r2SCAN+U predicts that monoclinic PuAuCd2O6 (space group C2/m) has a formation energy of -1.68 eV per atom.